Calculated properties

Mg5TiIr6 [Immm], (001) surface, film thickness 6.5 Å / r2SCAN / surface energy γ 1.9 J/m²
Bi2O2Se [C2/c], (001) surface, film thickness 11.5 Å / PBEsol / surface energy γ 0.5 J/m²
MgZrPdZn [F-43m], (110) surface, film thickness 13.7 Å / PBEsol / surface energy γ 1.6 J/m²
Y2ScZn [P4mm], (110) surface, film thickness 4.8 Å / HISS (remark: doubtful: it includes the strain energy of another functional's geometry) / surface energy γ 1.0 J/m²